DFT results

LaNiPO (P4/nmm), r2SCAN structure | HSE06 + Boltzmann transport with a constant relaxation time (remark: the same calculation in r2SCAN missed its lab check on Hall coefficients for a constant mean free path; a component's sign depends on the scattering that is assumed; so anisotropic that a polycrystal's value can lie far from the mean; numerically unsure, as it hardly conducts in one direction) | ordinary low-field Hall coefficient RH for B ∥ a at 295 K (negative for electrons) -2.71 ×10⁻¹⁰ m³/C | ordinary Hall coefficient R0 in the low-field limit (T = 295 K, H ∥ c, negative for electrons) -1.01 ×10⁻¹⁰ m³/C | direction-averaged ordinary low-field Hall coefficient RH at 295 K (negative for electrons) -2.14 ×10⁻¹⁰ m³/C
Au segregated at the Σ5 (210)[001] symmetric tilt grain boundary in fcc Cu, one solute atom per 0.86 nm² | DFT-r2SCAN (remark: not checked against measurements) | surface segregation energy from a substitutional site in bulk Cu, solute at its most stable site on either fracture surface (negative if bound) -0.69 eV
Ge(100)-(2×1), with one H on each dimer atom, reaction Ge-H* + Ge2H6 → Ge-GeH2(GeH3)* + H2, 1.28 nm² cell | r²SCAN+rVV10 (remark: this method missed its lab check on barriers; a lower path may exist) | transition-state energy relative to the adsorbed state 1.76 eV | ΔETS (vs. separated reactants) 1.38 eV
amorphous InGaZnO4, O atom (bonded to 2 Ga and 2 Zn; 2.44 Å from the defect) at an O vacancy (charge 0; the missing O was bonded to 1 In, 1 Ga and 2 Zn; nearest metals Ga at 1.8 Å, In at 2.3 Å, Zn at 2.5 Å, Zn at 2.5 Å and Zn at 3.2 Å) | DFT-r2SCAN (remark: such values missed their lab check; a learned potential made the glass) | C_Q(¹⁷O) 3.05 MHz | electric-field-gradient (EFG) asymmetry η 0.58
clean Mo(110), reaction Mo(NMe2)4 → C8H23MoN4* + H* (by C-H scission; Mo(NMe2)4 = tetrakis(dimethylamido)molybdenum) at a full inhibitor layer of (dimethylamino)trimethylsilane (bound by SiMe3(NMe2) → SiC5H14N* + ½ H2; 2.0 per nm²), 1.54 nm² cell | r²SCAN+rVV10 (remark: not checked against measurements) | ΔETS (vs. separated reactants) 0.65 eV | transition-state energy relative to the adsorbed state 1.28 eV | increase in TS energy caused by the inhibitor, relative to the uninhibited surface, each at its best site 4.60 eV | final-state energy with products adsorbed, relative to reactants at infinite separation 0.24 eV
amorphous In2O3, O atom (bonded to 4 In; 3.69 Å from the defect) at interstitial H (charge -1; as H on metal; nearest metals In at 1.8 Å, In at 2.0 Å, In at 2.2 Å, In at 3.0 Å and In at 3.4 Å) | LAK on r²SCAN geometries (remark: such values missed their lab check; a learned potential made the glass; usually not the lowest form at this charge; includes a lasting rearrangement of the glass) | C_Q(¹⁷O) 1.33 MHz
amorphous In-Ga-Zn-O (In:Ga:Zn = 1:1:2), Ga atom (with a share of the trapped electrons; neighbours O at 1.90, 1.93 and 2.06 Å; nearest metal Zn at 2.67 Å; 3.5 Å from the defect) at an O vacancy holding one H (charge -1; as H on metal; the missing O was bonded to 2 Ga and 1 Zn; nearest metals Ga at 1.6 Å, Zn at 2.0 Å, In at 3.0 Å, Zn at 3.2 Å and Zn at 3.4 Å) | DFT-r2SCAN (remark: a learned potential made the glass; it may ionize in a larger cell; metals trap two of the electrons, and in HSE06 such forms are almost never as stable as charge +1; includes a lasting rearrangement of the glass) | increase in s-electron count within the atomic sphere relative to the same atom without the defect 0.23
amorphous In-Zn-O with In:Zn = 1:1, O atom (neighbours Zn at 2.05 Å (which has 4 O), In at 2.11 Å (4 O), Zn at 2.14 Å (5 O), Zn at 2.14 Å (5 O); 2.36 Å from the defect) at an O vacancy holding one H (charge -1; as H on metal; the missing O was bonded to 3 In and 1 Zn; nearest metals In at 1.7 Å, In at 2.3 Å, In at 2.5 Å, In at 2.5 Å and Zn at 3.5 Å) | DFT-r2SCAN (remark: such values missed their lab check; a learned potential made the glass; it may ionize in a larger cell; metals trap two of the electrons, and in HSE06 such forms are almost never as stable as charge +1) | C_Q(¹⁷O) -3.38 MHz | electric-field-gradient (EFG) asymmetry η 0.71
interstitial hydrogen in amorphous indium zinc oxide (In:Zn = 1:5), 150-atom sample no. 2 | HISS + transition-state theory with r²SCAN prefactors (remark: a learned potential made the glass; the activation energy is too high, to judge by measurements) | log10(D [cm²/s]) (q = +1, T = 100 °C) -19.0 | log10(D [cm²/s]) (q = +1, T = 200 °C) -15.3 | log10(D [cm²/s]) (q = +1, T = 300 °C) -12.9 | log10(D [cm²/s]) (q = +1, T = 400 °C) -11.2
[CoF(H2O)5]2+ (solvent: water), octahedral, singlet | ωB97M-V/SMD//B3LYP-D4 with no outer waters | HOMO energy -12.434 eV | LUMO energy (may be a diffuse state) -1.169 eV | solvation energy ΔE_solv in implicit solvent -1010.8 kJ/mol | dipole moment in the center-of-mass frame 7.07 D
reaction Ru(Me-amd)* + O* → Ru(CH3NC(CH3)NCH2)* + OH* on Ru(10-15), Me-amd: N,N'-dimethylacetamidinate | RPBE//rev-vdW-DF2 | activation energy relative to the separately adsorbed reactants 1.44 eV
dihafnium silicide (I4/mcm, #140), Cl(i) defect | RPBE (remark: not checked against measurements) | formation energy above that of the most favorable Cl site, at the Hf-rich extreme where the formation energy of a native defect falls to zero 4.08 eV | formation energy above that of the most favorable Cl site, at the Si-rich extreme where the formation energy of a native defect falls to zero 1.18 eV | ΔEf relative to the most stable Cl site (midpoint chemical potentials) 2.05 eV
a-Si3N4 with an areal density of 4.3 per nm² for NH2 and 4.3 per nm² for NH, reaction Mo(CO)6 → Mo(CO)5* + CO at a full inhibitor layer of butanoic acid (bound by nPrCOOH + NH2* → C4H7O2* + NH3; 4.3 per nm²), 1.16 nm² cell, gas at 10 Pa | transition-state theory on ωB97M-V//r²SCAN+rVV10 (remark: not checked against measurements; its edge-sharing tetrahedra may be unusually reactive; one patch of a glass that a learned potential made; the slab has a lower form; with estimated vibrations) | log10 of the net turnover frequency in s⁻¹ at 150 °C, neglecting competing reactions -21.7 | log10 of the net turnover frequency in s⁻¹ at 250 °C, neglecting competing reactions -17.6 | log10 of the net turnover frequency in s⁻¹ at 350 °C, neglecting competing reactions -14.8
[Fe(C2O4)3]³⁻ in aqueous solution, distorted octahedral, sextet, ligand bound by 6 carboxyl O; ligand, in any protonation state: oxalate | ωB97M-V/SMD//B3LYP-D4 with no outer waters | WBI(Fe–O_carboxyl) 0.28
rhombohedral Bi2Te3 (R-3m), C on Bi's site | r²SCAN+rVV10 with HSE06 band edges (remark: this method missed its lab check on levels) | zero-phonon line for hole capture in charge state -1 0.67 eV
P63mc ZnO containing 1.2×10²¹ cm⁻³ of Sc_Zn substitutional defects (2.78% of Zn sites), periodic array of neutral dopants, at the undoped r2SCAN lattice, no spin-orbit coupling | LAK on r²SCAN geometries (remark: the same calculation in HSE06 missed its lab check) | theoretical carrier-induced bandgap shift at matched electron density (undoped host, uniform neutralising background) -0.009 eV | blue shift of the absorption edge of the undoped host at the same electron concentration in jellium 1.313 eV | optical effective mass for the same electron doping modelled by a uniform neutralising background instead of dopants 0.469 m_0 | unscreened plasma energy ħω_p of the undoped host at the same electron density in jellium 1.86 eV
substrate-free TiO2 film (tetragonal rutile, P42/mnm) with (100) orientation and 6 layers of cations, 2×2 cell, with 1 × (O replaced by 2 F) on each face per 54 Å² cell | one-shot HSE06 on r²SCAN+rVV10 orbitals and geometries (remark: not checked against measurements; one-shot gaps come out too wide in this compound; the k-mesh can miss a band edge) | electron affinity (E_vac − bulk EC), higher-E_vac face 4.76 eV | electron affinity from the bulk CBM at the surface with the lower vacuum level 4.72 eV
amorphous In-Zn-O with In:Zn = 2:1, O atom (bonded to 2 In and 1 Zn; 3.58 Å from the defect) at interstitial H (charge -1; as H on metal; nearest metals In at 1.8 Å, In at 1.9 Å, Zn at 2.9 Å, In at 3.0 Å and Zn at 3.4 Å) | DFT-r2SCAN (remark: such values missed their lab check; a learned potential made the glass; usually not the lowest form at this charge) | C_Q(¹⁷O) 5.20 MHz | electric-field-gradient (EFG) asymmetry η 0.61
amorphous In-Ga-Zn-O (In:Ga:Zn = 1:3:6), O atom (neighbours Zn at 1.98 Å (which has 4 O), Zn at 2.01 Å (3 O), Zn at 2.03 Å (4 O), In at 2.09 Å (4 O)), defect-free, quenched sample 1, 1 eV broadening, energy scale calibrated to ZnO's measured peak | r²SCAN with half a core hole (remark: such values missed their lab check; a learned potential made the glass) | rising-edge energy at 0.25 Mb in the O K-edge absorption spectrum 531.95 eV | O K-edge absorption centroid position in the 528–548 eV window 538.39 eV | 1st peak energy in O K-XANES (of 2 peaks) 537.2 eV | energy position of oxygen K-edge XANES peak 2 of 2 542.1 eV
gas-phase dissociation HfCp(NMe2)2 → Hf(NMe2)2 + Cp | ωB97M-V//ωB97X-D3(BJ) (remark: not checked against measurements) | dissociation energy at 0 K 4.17 eV
Ge DB backed by three Ge atoms near the Ge(001)/GeO2 interface, interface model 2, 0.2 Å into the Ge from interface 2, total charge 0, reaction: Ge• + H2 → Ge-H + H | DFT-HSE06 (remark: one path at one site in one model; the released atom ends up bonded, not free; not checked against measurements) | IS energy referenced to the separated reactants, neutral dangling bond and gas-phase H2 0.22 eV | energy of the transition state with respect to the neutral dangling bond plus free H2 1.66 eV | formation energy of the final state from the neutral dangling bond and gas-phase H2 0.35 eV | ΔE_rxn (separated reactants → separated products) 1.51 eV
the 180° domain wall on (110) in polar orthorhombic (Pca21) HfO2, with the tetragonal pattern reversed and the polar layers in register | HSE06 on r²SCAN+rVV10 geometries (remark: not checked against measurements) | theoretical Eg (of a single domain, on the supercell's k-mesh) 6.13 eV | theoretical Eg (with the walls, on the supercell's k-mesh) 6.10 eV | VBM shift relative to a single domain -0.02 eV | ΔE_CBM (vs. single domain) -0.05 eV
gas-phase reaction TiCpH(OMe)2 → TiCp(OMe) + MeOH | transition-state theory on ωB97M-V//PBE0-D3(BJ) (remark: not checked against measurements; spin-contaminated; the products need a change of spin) | base-10 logarithm of the high-pressure limiting rate constant (in s⁻¹) at 200 °C -10.0 | base-10 logarithm of the high-pressure limiting rate constant (in s⁻¹) at 300 °C -5.8 | base-10 logarithm of the high-pressure limiting rate constant (in s⁻¹) at 400 °C -2.8
reaction TaH3(cyclo[CCHCHCHCH])(Cp)* → TaH3(Cp)* + cyclo[CCHCHCHCH]* on Si-terminated TaSi2(10-12) | harmonic transition-state theory on RPBE//rev-vdW-DF2 (remark: the barrier may be too low, as DFT didn't follow the whole path) | 200 °C forward rate constant, log10(k/s⁻¹) 7.4 | 300 °C forward rate constant, log10(k/s⁻¹) 8.4 | 400 °C forward rate constant, log10(k/s⁻¹) 9.2